Calculated properties

## reaction Zr(CH3)* → Zr* + CH3* on Al-terminated D023-ZrAl3(110)
harmonic transition-state theory on RPBE//rev-vdW-DF2 results
remark: the saddle has no imaginary mode on a rigid slab
lg(k_fwd/s⁻¹) at 200 °C: -0.7
lg(k_fwd/s⁻¹) at 300 °C: 1.3
lg(k_fwd/s⁻¹) at 400 °C: 2.7
lg(k_rev/s⁻¹) at 300 °C, site-normalised, unit coverages: 6.5

## single silver atom on the (110) face of aluminum
r2SCAN+rVV10 results
nearest-neighbor Al distance at the saddle point of the minimum-barrier hop: 2.51 Å
elevation above the unadsorbed surface's outermost atom at the activated state of the easiest hop: 1.21 Å
atoms-in-molecules (AIM) charge at the saddle point of the minimum-barrier hop: -0.92 e
magnitude of the adatom's Hirshfeld spin moment at the transition state of the lowest-barrier hop: 0.00 μB

## Si(100)-(2×1):F with F–Si–Si–F dimers, F atom (in C4F5; bonded to C; F-C 1.35 Å) of reacted hexafluorobutadiene (split into C4F5 (on Si) and F (on Si)), at a coverage of 0.85/nm²
PBEsol ΔSCF on r2SCAN+rVV10 geometries results
remark: its lab check passed, but had no case like this; other products may be lower
E_B(F 1s) (adsorbate-free surface E_vac = 0, calibrated to one experimental line): 692.79 eV

## monoclinic ZrO2 [P21/c], C on O's site, on the O site with 3 Zr neighbours at a mean 2.09 Å, net spin 2 μB at charge +2 and 1 μB at charge +1, in a metastable form at charge +2
r2SCAN results
remark: one charge is never the lowest (negative U); such values missed their lab check
relaxation energy in charge state +2, from the equilibrium geometry of charge state +1: 0.93 eV
mean number of phonons emitted (Huang–Rhys factor) on relaxing in charge state +2 from the charge +1 geometry: 21
effective vibrational quantum ħΩ at charge +2 along the generalized coordinate Q between charge states +2 and +1: 36 meV
relaxation energy in charge state +1, from the equilibrium geometry of charge state +2: 0.89 eV
mean number of phonons emitted (Huang–Rhys factor) on relaxing in charge state +1 from the charge +2 geometry: 20
effective vibrational quantum ħΩ at charge +1 along the generalized coordinate Q between charge states +2 and +1: 36 meV

## Zr2Al2O7 in the amorphous state, one triplet O2 molecule
r2SCAN on r2SCAN+rVV10 geometries results
remark: not checked against measurements; a learned potential made the glass; the search can miss sites where the gas takes an electron or reacts; for the intact gas, which may also react with the glass; may be too low, as a cell with no path isn't counted; in some cells the gas is partly an ion, which semilocal DFT favours, or some of the gas's spin passes to the glass, or a lower path may be missing
activation energy for permeation, from the gas phase to the top of the easiest path through the glass (median of 3 cells): 4.69 eV
migration barrier from the lowest-energy site to the highest saddle point on the most favorable path through the glass, median across 3 simulation cells: 3.46 eV

## Si0.5Ge0.5(100)-(2×1), with one Cl on each dimer atom, one impact of a neutral 15 eV Ar atom, incident along the normal, on a line that passes 0.53 Å from Cl 2.0 Å above the top and 1.22 Å from Ge at the top, slab at 0 K, at the moment of the greatest force on the projectile
r2SCAN molecular dynamics results
remark: one trajectory, not a mean
instantaneous force on the projectile: 21.0 eV/Å
internuclear distance between the projectile and the closest Cl atom: 1.77 Å
instantaneous penetration depth of the projectile from the topmost host atom (negative above it): -3.50 Å
projectile KE: 5.08 eV

## cubic aluminum monophosphide, Er_{Al} defect
HSE06 results
remark: this charge state isn't settled
d_NN(Er–P) at q = +1: 2.63 Å
displacement of Er from the lattice site in charge state +1: 0.51 Å
d_NN(Er–P) at q = 0: 2.60 Å
displacement of Er from the lattice site in charge state 0: 0.14 Å

## amorphous phase of In-Ga-Zn-O with 1:4:1 cation stoichiometry, O atom (bonded to 3 Ga; 3.23 Å from the defect) at interstitial H (charge +1; as a hydroxyl; nearest metals Ga at 2.3 Å, Ga at 2.6 Å, In at 2.7 Å, Zn at 3.0 Å and Ga at 3.2 Å)
HSE06 on r2SCAN geometries results
remark: such values missed their lab check; a learned potential made the glass
NQCC C_Q for ¹⁷O: 7.34 MHz

## amorphous phase of In-Ga-Zn-O with 2:1:3 cation stoichiometry, O atom (neighbours Zn at 1.90 Å (which has 4 O), Ga at 1.92 Å (4 O), Zn at 1.96 Å (4 O), In at 2.27 Å (6 O); 2.8 Å from the defect) at an O vacancy (charge +2; the missing O was bonded to 2 In and 1 Zn; nearest metals Zn at 2.4 Å, Zn at 2.6 Å, In at 2.7 Å, In at 3.0 Å and In at 3.1 Å), 1 eV smearing, energy calibration from the experimental ZnO peak position
r2SCAN with half a core hole results
remark: such values missed their lab check; a learned potential made the glass
O K-edge absorption onset at a cross section of 0.25 Mb: 532.02 eV
center of mass of the O K-edge XAS spectrum between 528 and 548 eV: 539.02 eV
oxygen K-edge absorption peak energy (1st of 4 peaks): 535.1 eV
O K-edge NEXAFS peak energy (2nd peak out of 4): 537.2 eV
energy of the 3rd of 4 absorption maxima at the oxygen K edge: 539.3 eV
4th peak energy in O K-XANES (of 4 peaks): 545.3 eV

## h-boron nitride [P63/mmc], Si_{B} defect, at the measured lattice, charge 0, spin 1/2, about C3v symmetry, nucleus: N with 2 B at 1.43 Å and 1 Si at 1.69 Å, 1.69 Å from the atom with the most spin, mean of 3 alike
HSE06 results
smallest-magnitude principal value of the ¹⁴N hyperfine tensor: 15.8 MHz
principal component of A(¹⁴N) with the second-largest magnitude: 16.1 MHz
largest-magnitude principal component of the nitrogen-14 hyperfine interaction: 26.4 MHz
core spin-polarisation contribution to the ¹⁴N Fermi contact term: -2.95 MHz

## AlH(CH3)2(ads) → Al(CH3)2(ads) + H(ads) on Al-terminated RuAl(100) at a Cp precoverage of 3.1 nm⁻², 1.61 nm² surface supercell
harmonic transition-state theory on optB88-vdW//rev-vdW-DF2 results
remark: the same calculation in rev-vdW-DF2 missed its lab check on clean surfaces' barriers; an adsorbed state may be short-lived
lg(k_fwd/s⁻¹) at 200 °C: 1.1
lg(k_fwd/s⁻¹) at 300 °C: 3.0
lg(k_fwd/s⁻¹) at 400 °C: 4.3
lg(k_rev/s⁻¹) at 300 °C, site-normalised, unit coverages: 2.6

## the reaction Al(CH3)3* → Al(CH3)2* + CH3* on Ru(10-15) precovered with 2.4 Me-amd per nm², 1.69 nm² cell, Me-amd: N,N'-dimethylacetamidinate
optB88-vdW//rev-vdW-DF2 results
remark: the same calculation in rev-vdW-DF2 missed its lab check on clean surfaces' barriers; an adsorbed state may be short-lived; it may split as it lands; the barrier may be far too high, as the path may not begin at the reactant's lowest pose
activation energy from the adsorbed reactant: 0.67 eV

## aminated m-HfO2(001) surface with bridging NH2 and bridging OH coverages of 3.8 and 3.8 nm⁻², respectively, N atom (bonded to 3 H, and to Hf of the surface; donating an H bond to O) of intact adsorbed NH3, at a coverage of 0.95/nm²
HSE06 ΔSCF on r2SCAN+rVV10 geometries results
remark: its lab check passed, but had no case like this; the surface is metastable, as it has a lower form
E_B(N 1s) (adsorbate-free surface E_vac = 0, calibrated to one experimental line): 405.07 eV

## reaction cyclo[CH(Si)CHCHCHCH]* → (Cp)* + Si* on Si-terminated Mo5Si3(110)
optB88-vdW//rev-vdW-DF2 results
remark: not checked against measurements
Δ_rE for separately adsorbed species: 0.53 eV

## rutile GeO2 [P42/mnm], Al on Ge's site next to Ga on Ge's site, charge -1, spin 1/2, about Cs symmetry, nucleus: Ga with 6 O at 1.89 to 2.05 Å, part of the defect, 2.05 Å from the atom with the most spin
PBEsol on HSE06 geometries results
remark: the isotropic part lacks core polarization
⁶⁹Ga isotropic hyperfine coupling: -35.9 MHz
⁶⁹Ga anisotropic hyperfine parameter b (A∥ = a + 2b): -0.46 MHz

## an O vacancy holding one H in amorphous In-Al-Zn oxide (In:Al:Zn = 3:1:2)
DD-PBE0 results
remark: a learned potential made the glass; not checked against measurements; leaves out levels buried in the valence band; some of its traps are shallow in r2SCAN, and may ionise in a larger cell
σ of the occupied KS defect level over sites, charge -1: 0.27 eV